DFT-PBEsol run on tetragonal Ni2ZnAl2 (P4/mbm), Li dopant on a Zn site, 25% Li doping finished: near-Fermi-level density of states (DOS, window half-width ≈ 0.4 eV) = 0.312 states/eV per atom
SCAN run on rhombohedral Ti6HfCN6 (R3m) (remark: doubtful: it includes the strain energy of another functional's geometry) finished: E_form = -1.84 eV/atom
DFT (r2SCAN) run on monoclinic Sc2TlInSe4 (P2/m) finished: V/N = 25.8 Å^3/atom
PET-OMat-S (machine-learned potential) run on orthorhombic Sn4As3S (Cmmm), neutral B interstitial, vs. pure elements, 32 atoms/cell finished: energy of formation = 1.20 eV
DFT-PBEsol run on (11-20)-oriented hexagonal SrZnGa surface (P6_3/mmc), film thickness 6.8 Å finished: WF = 3.39 eV
DFT-PBEsol run on NaFeO6I (P312), (11-20) surface, 10.0 Å film finished: specific surface energy = 1.06 J/m^2
HISS run on trigonal RhNiP (P31m) finished: near-Fermi-level density of states (DOS, window half-width ≈ 0.4 eV) = 0.252 states/eV per atom
CAM-B3LYP run on CaInVF6 (P312), neutral F vacancy, 27-atom cell finished: theoretical energy gap between occupied and unoccupied states = 3.872 eV, net spin magnetic moment per cell = 7 Bohr magnetons, largest single-site spin moment (m_max) = 2.203 Bohr magnetons
hybrid DFT (HSE06) run on Ag3Al, (11-20) surface slab, thickness ≈ 9 Å, Mg substituted for the outermost Ag (remark: doubtful) finished: WF = 3.23 eV
DFT (r2SCAN) run on (010)-oriented monoclinic RbLiCdS2 surface (C2/m), film thickness 6.3 Å finished: specific surface energy = 0.48 J/m^2
r²SCAN+SOC run on rhombohedral Sc4Ru3Ga (R-3m) (remark: doubtful: it includes the strain energy of another functional's geometry) finished: E_form = -0.67 eV/atom
hybrid DFT (HSE06) run on ZrPd14Au (P4/mmm), neutral Au-on-Pd antisite (site 5 of 5), 32-atom cell finished: near-Fermi-level density of states (DOS, window half-width ≈ 0.4 eV) = 0.750 states/eV per atom
DFT (LDA) run on (110)-oriented tetragonal iron disilicide surface (P4/mmm), film thickness 11.4 Å finished: theoretical E_gap = 0.00 eV [measured: bulk FeSi2 (Cmce): band gap 0.88 eV (thermal gap, extrapolated to 0 K, intrinsic resistivity)]
DFT (r2SCAN) run on (11-20)-oriented rhombohedral Cs2K2HgSb2 surface (R-3m), film thickness 9.1 Å finished: electron affinity = 2.06 eV
hybrid DFT (HSE06) run on Na3Sr3Sb2Bi (P-62m) finished: a-axis lattice constant = 8.297 angstrom, c-axis length = 4.890 angstrom, ρ_calc = 4.468 g/cm^3, mean nearest-neighbour distance = 3.283 angstrom, minimum interatomic distance = 3.173 angstrom
HSE06+D3(BJ) run on In3Ga5Se5S3 (P3m1), neutral Se vacancy (site 1 of 5), 64-atom cell finished: theoretical largest eigenvalue gap in the neighborhood of the Fermi level = 0.530 eV, theoretical energy gap between occupied and unoccupied states = 0.530 eV